Task: estimate the r²SCAN result for AgPdSc (Cmcm, orthorhombic).
Answer: principal component of the electric field gradient at the scandium site -0.61 ×10²¹ V/m², η of the EFG at Sc 0.18, magnitude of e²qQ/h at the Sc site 3.24 MHz, highest nuclear quadrupole resonance frequency of scandium 0.693 MHz, principal component of the electric field gradient at the palladium site 4.27 ×10²¹ V/m² and η of the EFG at Pd 0.14

Q: What does r²SCAN shifted to the HSE06 gap give for Pu$_{3}$CoRb$_{2}$O$_{12}$ (R$\bar{3}$m, rhombohedral)?
A: The refractive index at 589 nm (E ⊥ c) is 2.47 and the refractive index for 589 nm light polarised parallel to the c-axis is 2.50.

Task: estimate the r²SCAN result for ZrZn2Ge (P4/mmm).
Answer: volume 16.4 Å³ per atom

Task: estimate the r²SCAN+rVV10 result for AgS$_{2}$O$_{6}$Cl$_{2}$ (P$\bar{1}$, triclinic).
Answer: magnetic moment per atom 0.00 Bohr magnetons per atom